Computed values

formula & space group & functional & result \\
\hline
HfCo3Ni2 & P6/mmm & GGA-PBE & largest local moment 1.45 μB; volume magnetization μ$_{0M}$ 0.66 T; magnitude of the spin polarization at the Fermi level 55 %; min(E$_{non}$-FM) − E$_{FM}$ 23 meV per magnetic atom \\
FeB$_3$O$_6$ & #176 & r2SCAN+U & mass per unit volume 2.67 g cm⁻³; energy relative to competing phases 60 meV/atom \\
MoCaBa$_2$O$_6$ & #225 & GGA-PBE & formation energy from the elements -2.7 eV atom⁻¹ \\
Cu$_2$TeSe$_3$ & #185 & r2SCAN+rVV10 & net magnetization 0.0 μB per atom \\